Computed values

six-coordinate site of α-AlF3(01-12), ligand transfer F* + SOCl2 → Cl* + SOFCl, which hands Cl to a top Al atom (originally bonded to 6 F), 1.92 nm² surface cell by r2SCAN+rVV10 => d_Cl-Al (new bond, product) 2.14 Å
amorphous AlOF, ligand transfer F* + SOCl2 → Cl* + SOFCl, which hands Cl to a top Al atom (originally bonded to 4 F and 2 O), 1.39 nm² surface cell by r2SCAN+rVV10 (remark: one site of one small amorphous model; the starting site has a lower form) => d_Cl-Al (new bond, product) 2.60 Å
fluorinated α-Al2O3(0001), with 10.2 F per nm², ligand transfer F* + AlCl(CH3)2 → Cl* + AlF(CH3)2, which hands Cl to a top Al atom (originally bonded to 2 O and 2 F; already with 1 Cl in place of as many F), 1.37 nm² cell by r2SCAN+rVV10 (remark: the starting surface has a lower form) => d_Cl-Al (new bond, product) 2.23 Å